DFT results

RPBE gives diffusion of the pair of substitutional B and a vacancy on Si sites along the (112)[1-10] symmetric tilt grain boundary in C11b MoSi2 (remark: not checked against measurements) a segregation energy of the defect from the MoSi₂ lattice interior (negative = trapped at the boundary) of -2.91 eV.